At the DD-RSH-CAM level, chromium incorporated on the copper sublattice (Cr_Cu) in monoclinic Cu2CdSiTeSe3 in Cm, no. 8 shows a charge-state transition level (+1/0) referenced to the VBM of 1.18 eV and a charge-state transition level (+1/0) under the CBM of 0.60 eV. According to r2SCAN with spin–orbit coupling, trigonal BaMnMoO6 in P312, no. 149 has a magneto-crystalline anisotropy energy density K_MCA of -0.012 MJ/m³ and a magneto-crystalline anisotropy energy E_MCA of -0.0097 meV per magnetic atom.